DFT results

Task: estimate the PBEsol result for Mo4Ru6CoNi (space group Cm) (+1.5% uniaxial strain along [001]).
Answer: volume per atom 13.6 Å³ per atom

Task: estimate the PBEsol result for hexagonal In₃CuAl₃Ge₂ (space group P-62m).
Answer: electronic density of states near the Fermi level (within about 0.2 eV) 0.432 states/eV per atom

Q: What does HISS give for orthorhombic FePtNi₁₄ (space group Amm2)?
A: The total magnetic moment per atom is 0.95 μB per atom.

Q: What does WC give for Fe3Ge (space group Pm-3m) (-2% uniaxial strain along [001])?
A: The total magnetic moment per atom is 1.54 μB per atom.
Experiment gives unstrained Fe3Ge (cubic L1_2 (ε1), Pm-3m) a saturation moment per atom of 1.65 μB (0 K).

Task: estimate the r²SCAN result for Fe5Ni4Si3 (space group C2/m).
Answer: theoretical band gap 0.00 eV

Task: estimate the r²SCAN result for chalcopyrite copper aluminum diselenide (-0.5% uniaxial strain parallel to [001]).
Answer: me* 0.15 m₀

Task: estimate the PBEsol result for tetragonal Nb₇Mo (space group P4/mmm).
Answer: volume per atom 17.2 Å³ per atom

Q: What does HSE06 give for GeSiCSn (space group I212121)?
A: The theoretical band gap is 1.00 eV.

Q: What does r²SCAN give for PdSnTeSe3 (space group P21) (-1% uniaxial strain along [010])?
A: The volume per atom is 26.6 Å³ per atom.

Task: estimate the CHGNet 0.3.0 (machine-learned potential) result for cubic Sr₂NiTaO₆ (space group Fm-3m).
Answer: softest optical mode frequency at q = 0 (negative if unstable) -66.79 cm⁻¹

Task: estimate the PBEsol result for orthorhombic Ti₆CrSb₂ (space group Amm2) (+1% uniaxial strain parallel to [001]).
Answer: longest center-to-vertex distance in the Sb coordination polyhedron 2.834 angstrom and mean strain normal to the load axis -0.417 %

Q: What does r²SCAN give for orthorhombic Hf₃Al₅ (space group Pmmm) (keeping the Hf₃Ga₅ lattice)?
A: The average nearest-neighbor distance is 2.829 angstrom and the mean distance between the aluminum site and the 12 closest atoms is 2.911 angstrom.